Computed values

| Compound | Space group | Method | E_form [eV per atom] |
|---|---|---|---|
| AlReTa₂ | Fm3̄m, no. 225 | r2SCAN | -0.16 |
| Co₃F₈ | C2/m, no. 12 | r2SCAN+U | -2.17 |